Computed values

HfSSe (P21/m, monoclinic) by optB88-vdW -> electron band mass 0.73 m_e
Ca2SeTe (R3m, rhombohedral), Br atom occupying a Se lattice site (Br_{Se}), x_Br = 25% by LAK (remark: doubtful) -> total spin magnetic moment of the cell 0.440 μ_B, largest single-site spin moment (m_max) 0.015 μ_B